Formula	Space group	System	Functional	Remark	Result
wurtzite AlN	-	Al_{N}, net charge +2 e	r2SCAN meta-GGA	such values missed their lab check, which had only other elements	Al 2p binding energy shift relative to defect-free bulk in the initial-state approximation (single atom 0.5 Å from the defect centre) 1.00 eV; Al 2p binding energy shift relative to defect-free bulk in the initial-state approximation (single atom 2.2 Å from the defect centre) 0.72 eV; initial-state Al 2p core-level binding-energy shift relative to the perfect crystal (single atom 2.3 Å from the defect center, lower value of the 2 inequivalent sites at that distance) 0.88 eV; initial-state Al 2p core-level binding energy shift relative to the pristine crystal for an atom 2.3 Å from the defect center (higher value of 2 inequivalent site types at that distance) 1.28 eV; Al 2p binding energy shift relative to defect-free bulk in the initial-state approximation (single atom 2.6 Å from the defect centre) 1.44 eV; Al 2p binding energy shift relative to defect-free bulk in the initial-state approximation (single atom 3.2 Å from the defect centre) 1.32 eV
rhombohedral perovskite LaAlO₃	-	V_{O}, net charge 0 e	r2SCAN meta-GGA	such values missed their lab check, which had only other elements	average change in aluminum 2p binding energy from its perfect-crystal value for 2 atoms 1.9 Å from the defect center (initial-state approximation) 0.02 eV; La 3d binding energy shift relative to defect-free bulk in the initial-state approximation (single atom 2.5 Å from the defect centre) -0.15 eV; average change in lanthanum 3d binding energy from its perfect-crystal value for 2 atoms 2.7 Å from the defect center (initial-state approximation) -0.24 eV; La 3d binding energy shift relative to defect-free bulk in the initial-state approximation (single atom 2.8 Å from the defect centre) -0.27 eV
corundum (Al₂O₃)	-	Ga_{Al}–V_{O} center, net charge +2 e	r2SCAN meta-GGA	such values missed their lab check, which had only other elements	Al 2p binding energy shift relative to defect-free bulk in the initial-state approximation (single atom 2.3 Å from the defect centre) 0.96 eV; Al 2p binding energy shift relative to defect-free bulk in the initial-state approximation (single atom 2.5 Å from the defect centre) 1.05 eV; Al 2p binding energy shift relative to defect-free bulk in the initial-state approximation (single atom 3.0 Å from the defect centre) 1.04 eV; Al 2p binding energy shift relative to defect-free bulk in the initial-state approximation (single atom 3.4 Å from the defect centre) 0.82 eV
zinc-blende AlAs	F-43m	Si on Al's site, charge +1	r2SCAN meta-GGA	such values missed their lab check, which had only other elements	average change in aluminum 2p binding energy from its perfect-crystal value for 11 atoms 4.0 Å from the defect center (initial-state approximation) 0.36 eV